Calculated properties

According to EAM (force field), WPt (Pmma) (-2% equibiaxial strain in (100)) has a ΔE vs. the undeformed cell of 12.61 meV atom⁻¹ and an average in-plane stress (tensile positive) of -6.353 GPa.
At the PBEsol level, Ge<sub>7</sub>Si<sub>5</sub> (P3m1) (+1.5% equibiaxial strain in (10-10)) shows a ΔE vs. the undeformed cell of 4.803 meV atom⁻¹ and an average in-plane stress (tensile positive) of 2.458 GPa.
According to PBE, ZrSi<sub>3</sub>O<sub>8</sub> (Fmm2) (-3% uniaxial deformation along [001]) has a ΔE vs. the undeformed cell of 4.218 meV atom⁻¹ and a uniaxial normal stress (compression negative) of -1.969 GPa.
At the MACE-MPA-0 (machine-learned potential) level, TiO<sub>2</sub> (P3<sub>1</sub>21) (+0.75% uniaxial deformation along [0001]) shows a ΔE vs. the undeformed cell of 0.151 meV atom⁻¹ and a uniaxial normal stress (compression negative) of 0.335 GPa.
At the PET-MAD-S 1.6 (machine-learned potential) level, Sn2Ge3 (Cm) (+1.5% biaxial strain in the (001) plane) shows a ΔE vs. the undeformed cell of 3.486 meV atom⁻¹ and an average in-plane stress (tensile positive) of 1.316 GPa.
At the WC level, ZnCd<sub>5</sub>Te<sub>6</sub> (P31m) (-2% equibiaxial strain in (0001)) shows a ΔE vs. the undeformed cell of 5.997 meV atom⁻¹ and an average in-plane stress (tensile positive) of -1.524 GPa.
According to PET-OMat-S+D3(BJ) (machine-learned potential), cubic double perovskite Ba<sub>2</sub>BiSbO<sub>6</sub> (+1.2% equibiaxial strain in (001)) has a ΔE vs. the undeformed cell of 3.797 meV atom⁻¹ and an average in-plane stress (tensile positive) of 3.088 GPa.
According to PET-OMat-S (machine-learned potential), TiMoN2 (P63/mmc) (-3% biaxial strain in the (0001) plane, other dimensions held) has a ΔE vs. the undeformed cell of 41.51 meV atom⁻¹ and an average in-plane stress (tensile positive) of -24.43 GPa.
At the MACE-MPA-0 (machine-learned potential) level, rubidium potassium manganese fluoride (RbK₂Mn₂F₇) (I4/mmm) (+0.5% biaxial strain in the (001) plane) (remark: not the ground state) shows a ΔE vs. the undeformed cell of 0.226 meV atom⁻¹ and an average in-plane stress (tensile positive) of 0.420 GPa.
According to MACE-MPA-0+D3(BJ) (machine-learned potential), SnSb<sub>2</sub>O<sub>6</sub> (R3) (+0.5% uniaxial deformation along [11-20]) has a ΔE vs. the undeformed cell of -0.017 meV atom⁻¹ and a uniaxial normal stress (compression negative) of -0.070 GPa.
At the GFN1-xTB (tight binding) level, Ge<sub>2</sub>Si<sub>3</sub> (C2/m) (+2% equibiaxial strain in (001)) shows a ΔE vs. the undeformed cell of 7.653 meV atom⁻¹ and an average in-plane stress (tensile positive) of 2.614 GPa.
According to PBEsol, zinc-blende CuBr (-1% uniaxial deformation along [111]) has a ΔE vs. the undeformed cell of 0.433 meV atom⁻¹.
According to r2SCAN, SrPbTi<sub>2</sub>O<sub>6</sub> (P4/mmm) (-1% equibiaxial strain in (001)) has a ΔE vs. the undeformed cell of 3.045 meV atom⁻¹ and an average in-plane stress (tensile positive) of -3.885 GPa.
According to PET-OMat-S (machine-learned potential), ThCr2Si2-type BaFe<sub>2</sub>As<sub>2</sub> (-0.8% uniaxial deformation along [001]) has a ΔE vs. the undeformed cell of 0.159 meV atom⁻¹ and a uniaxial normal stress (compression negative) of -0.294 GPa.
According to CHGNet 0.3.0 (machine-learned potential), Ba<sub>2</sub>ZrTiO<sub>6</sub> (Fm-3m) (-0.5% uniaxial deformation along [111]) has a ΔE vs. the undeformed cell of 0.203 meV atom⁻¹ and a uniaxial normal stress (compression negative) of -0.927 GPa.
At the PBE level, Yb<sub>2</sub>SO (P4/mmm) (-1% equibiaxial strain in (001)) (remark: 4f levels left out) shows a ΔE vs. the undeformed cell of 2.427 meV atom⁻¹ and an average in-plane stress (tensile positive) of -2.197 GPa.